Calculated properties

## TiTa2VC4 (titanium tantalum vanadium carbide) (No. 139)
r2SCAN meta-GGA results
mean atomic volume: 10.5 Å3/atom